Calculated properties

Ag$_3$Cu$_3$Sn$_2$ in Pmm2, #25
functional: DFT (LDA)
remark: doubtful: it includes the strain energy of another functional's geometry
ΔE$_f$: 0.08 eV per atom

ordered W$_{0.5}$Mo$_{0.5}$N in Pmm2, #25
functional: RPBE
ΔE$_f$: -0.24 eV per atom

CaS$_3$ in Pmm2, #25
functional: DFT-PBE
remark: doubtful: it includes the strain energy of another functional's geometry
ΔE$_f$: -0.81 eV per atom

WReS$_4$ in P$\bar{6}$m2, #187
functional: rVV10
ΔE$_f$: -0.62 eV per atom

BaPbSi$_2$O$_6$ in Amm2, #38
functional: SevenNet-0 (machine-learned potential)
remark: doubtful: it relaxed to a cell whose proportions differ from the given one's by over 8%
ΔE$_f$: -2.41 eV per atom

ordered PbS$_{0.5}$Se$_{0.5}$ in P4/nmm, #129
functional: DFT (LDA)
ΔE$_f$: -0.56 eV per atom

MgSnO3 in R32
functional: PBE+D3
remark: doubtful: it includes the strain energy of another functional's geometry
ΔE$_f$: -2.01 eV per atom

Al3As3N8 in Pm
functional: rev-vdW-DF2
remark: doubtful: it includes the strain energy of another functional's geometry
ΔE$_f$: -0.29 eV per atom

TiPtS4 in P2/m
functional: PET-MAD-S 1.6+D3(BJ) (machine-learned potential)
ΔE$_f$: -0.99 eV per atom

Na$_2$Br$_3$ in R$\bar{3}$c, #167
functional: PBE+D4
remark: doubtful: it includes the strain energy of another functional's geometry
ΔE$_f$: -1.25 eV per atom

InGa$_2$As$_3$ in C222, #21
functional: MACE-MPA-0+D3(BJ) (machine-learned potential)
ΔE$_f$: -0.25 eV per atom

Pb$_2$CGe in P$\bar{4}$m2, #115
functional: DFT-r2SCAN
ΔE$_f$: 0.97 eV per atom

PbSi$_2$Ge$_3$ in Cm, #8
functional: DFT-PBE
ΔE$_f$: 0.17 eV per atom

Fe$_2$CoNiB$_4$ in Pm, #6
functional: DFT (LDA)
ΔE$_f$: -0.49 eV per atom

HfZrTi4N6 in P3m1
functional: PET-OMat-S (machine-learned potential)
ΔE$_f$: -1.76 eV per atom

full-Heusler Rh$_2$MnSi
functional: PET-OMat-S (machine-learned potential)
ΔE$_f$: -0.58 eV per atom